When the band of the Si-Si stretch of Si bonded to three C and Si (mixed with the motion of the slab's own bonds; one mode per cell) at the reacting site after the step Si-H* + SiMe3(NMe2) → Si-SiMe3* + HNMe2 on (2×1)-reconstructed Si(100) surface with each dimer atom capped by a single H (cell area 1.2 nm²) is calculated with rev-vdW-DF2 (remark: the product may have lower forms; less sure, as it couples to atoms that were held), the harmonic vibrational frequency is 425 cm^-1. When the band of the bend of GeH bonded to three Ge (8 modes per cell) on Ge(100)-(2×1) with 0.5 ML SH and 0.5 ML H (one of each on every dimer, SH all on one side of the row) (cell area 1.3 nm²) is calculated with r²SCAN+rVV10, the intensity-weighted average harmonic wavenumber is 548 cm^-1 and the harmonic frequency with H replaced by D is 392 cm^-1. When a vacancy on the oxygen sublattice complexed with a hydrogen interstitial (V_O–Hᵢ) in HfZrO₄ (space group Pc, no. 7) (polar orthorhombic phase, Hf and Zr in alternate (001) planes, charge +1, at a 3-fold site of O, C1 symmetry, local vibrational mode: the 3rd highest of 3) is calculated with PBEsol at r²SCAN's lattice (remark: the H fills the vacancy; the structure may be metastable in r2SCAN; may lie within the host's longitudinal optical band), the harmonic frequency is 761 cm^-1. When a hydrogen interstitial (Hᵢ) in rhombohedral LaAlO₃ (space group R3̄c, no. 167) (charge +1, C1 symmetry, local vibrational mode: the highest of 3, mainly a stretch of O-H) is calculated with HSE06 at r²SCAN's lattice (remark: rough, as the stretch pulls hard on its neighbours), the harmonic frequency is 3418 cm^-1. When a nitrogen-on-oxygen substitution complexed with a silicon-on-gallium substitution (NO–SiGa) in InGaZnO₄ (space group P2/m, no. 10) (Ga and Zn ordered in rows, charge +1, C1 symmetry, local vibrational mode: the highest of 4, mainly a stretch of O-Si) is calculated with HSE06 at r²SCAN's lattice (remark: its lab check passed, but had no case like this), the harmonic frequency is 897 cm^-1. We ran HSE06 at r²SCAN's lattice on a nitrogen interstitial (Nᵢ) in wurtzite ZnO (space group P6₃mc, no. 186) (charge 0, Cs symmetry, local vibrational mode: the 3rd highest of 3, in a phonon gap) (remark: its lab check passed, but had no case like this) and found that its harmonic frequency is 337 cm^-1. When Cl on O's site next to N on O's site in monoclinic ZrO2 (space group P21/c) (charge +3, at a 3-fold site of O, C1 symmetry, local vibrational mode: the only one, mainly a stretch of O-N) is calculated with HSE06 at r²SCAN's lattice (remark: its lab check passed, but had no case like this), the harmonic frequency is 1078 cm^-1. When the band of the Hf-Cl stretch of Cl bonded to Hf (one mode per cell) at the reacting site after the step HfCl4 → HfCl3* + Cl* on bare α-quartz SiO2(0001), closed by siloxane bridges (1.4 nm² cell) is calculated with PBEsol (remark: such values missed their lab check in r2SCAN+rVV10; the product may have lower forms), the harmonic vibrational frequency is 387 cm^-1.